Calculated properties

r2SCAN predicts that Au2Mg7 (space group P-3m1) (remark: metallic, and in good metals electrons carry most of the heat) has a bulk over shear modulus of 2.81, a longitudinal sound speed of 4.00 km/s, a transverse sound speed of 1.97 km/s, a mean sound speed of 2.21 km/s, a Debye temperature of 243 K and a minimum lattice thermal conductivity of 0.60 W/(m K). r2SCAN predicts that Zn2HfMg (space group P4/mmm) (remark: metallic, and in good metals electrons carry most of the heat) has a bulk over shear modulus of 1.64, a longitudinal sound speed of 4.62 km/s, a transverse sound speed of 2.68 km/s, a mean sound speed of 2.98 km/s, a Debye temperature of 342 K and a minimum lattice thermal conductivity of 0.83 W/(m K). r2SCAN predicts that Zn3Au3Ag2 (space group Immm) (remark: metallic, and in good metals electrons carry most of the heat) has a bulk over shear modulus of 5.76, a longitudinal sound speed of 3.46 km/s, a transverse sound speed of 1.30 km/s, a mean sound speed of 1.48 km/s, a Debye temperature of 174 K and a minimum lattice thermal conductivity of 0.53 W/(m K). r2SCAN gives Ru3V2Mg (space group P4/mmm) (remark: metallic, and in good metals electrons carry most of the heat) a bulk over shear modulus of 1.76, a longitudinal sound speed of 6.34 km/s, a transverse sound speed of 3.60 km/s, a mean sound speed of 4.01 km/s, a Debye temperature of 496 K and a minimum lattice thermal conductivity of 1.3 W/(m K). r2SCAN+U predicts that CrAlCa2O5 (space group Ima2) has a bulk over shear modulus of 1.79, a longitudinal sound speed of 8.32 km/s, a transverse sound speed of 4.71 km/s, a mean sound speed of 5.24 km/s, a Debye temperature of 685 K and a minimum lattice thermal conductivity of 1.9 W/(m K). r2SCAN predicts that MoVC (space group P3m1) (remark: metallic, and in good metals electrons carry most of the heat) has a bulk over shear modulus of 1.70, a longitudinal sound speed of 7.83 km/s, a transverse sound speed of 4.50 km/s, a mean sound speed of 4.99 km/s, a Debye temperature of 656 K and a minimum lattice thermal conductivity of 1.8 W/(m K). r2SCAN gives CuTi5Sb3 (space group P6_3/mcm) (remark: metallic, and in good metals electrons carry most of the heat) a bulk over shear modulus of 1.69, a longitudinal sound speed of 5.71 km/s, a transverse sound speed of 3.29 km/s, a mean sound speed of 3.65 km/s, a Debye temperature of 419 K and a minimum lattice thermal conductivity of 1.0 W/(m K). r2SCAN predicts that Al4PdRhSc2 (space group Amm2) (remark: metallic, and in good metals electrons carry most of the heat) has a bulk over shear modulus of 2.16, a longitudinal sound speed of 6.14 km/s, a transverse sound speed of 3.28 km/s, a mean sound speed of 3.67 km/s, a Debye temperature of 423 K and a minimum lattice thermal conductivity of 1.1 W/(m K). r2SCAN predicts that Al5Rh2Sr (space group Immm) (remark: metallic, and in good metals electrons carry most of the heat) has a bulk over shear modulus of 1.89, a longitudinal sound speed of 5.20 km/s, a transverse sound speed of 2.90 km/s, a mean sound speed of 3.23 km/s, a Debye temperature of 363 K and a minimum lattice thermal conductivity of 0.87 W/(m K). r2SCAN predicts that CoSr2N2 (space group I4/mmm) has a bulk over shear modulus of 1.82, a longitudinal sound speed of 5.29 km/s, a transverse sound speed of 2.98 km/s, a mean sound speed of 3.32 km/s, a Debye temperature of 373 K and a minimum lattice thermal conductivity of 0.89 W/(m K). r2SCAN predicts that Ru4LuB4 (space group I4_1/acd) (remark: metallic, and in good metals electrons carry most of the heat) has a bulk over shear modulus of 2.38, a longitudinal sound speed of 6.37 km/s, a transverse sound speed of 3.31 km/s, a mean sound speed of 3.70 km/s, a Debye temperature of 490 K and a minimum lattice thermal conductivity of 1.4 W/(m K). r2SCAN+U gives V5MgO10 (space group P1) a bulk over shear modulus of 1.96, a longitudinal sound speed of 7.74 km/s, a transverse sound speed of 4.27 km/s, a mean sound speed of 4.75 km/s, a Debye temperature of 638 K and a minimum lattice thermal conductivity of 1.8 W/(m K). r2SCAN+rVV10 predicts that SnIn2S (space group I-42d) has a bulk over shear modulus of 2.63, a longitudinal sound speed of 3.66 km/s, a transverse sound speed of 1.84 km/s, a mean sound speed of 2.06 km/s, a Debye temperature of 196 K and a minimum lattice thermal conductivity of 0.42 W/(m K). r2SCAN predicts that Al3Ga6Mg (space group P2_1/m) (remark: metallic, and in good metals electrons carry most of the heat) has a bulk over shear modulus of 4.76, a longitudinal sound speed of 3.99 km/s, a transverse sound speed of 1.62 km/s, a mean sound speed of 1.83 km/s, a Debye temperature of 211 K and a minimum lattice thermal conductivity of 0.60 W/(m K). r2SCAN+rVV10 predicts that HfAgNaCl6 (space group P-31c) has a bulk over shear modulus of 2.62, a longitudinal sound speed of 3.12 km/s, a transverse sound speed of 1.57 km/s, a mean sound speed of 1.76 km/s, a Debye temperature of 179 K and a minimum lattice thermal conductivity of 0.41 W/(m K). r2SCAN predicts that Al3Ni2Mn (space group P4/mmm) (remark: metallic, and in good metals electrons carry most of the heat) has a bulk over shear modulus of 1.67, a longitudinal sound speed of 6.47 km/s, a transverse sound speed of 3.73 km/s, a mean sound speed of 4.14 km/s, a Debye temperature of 533 K and a minimum lattice thermal conductivity of 1.4 W/(m K).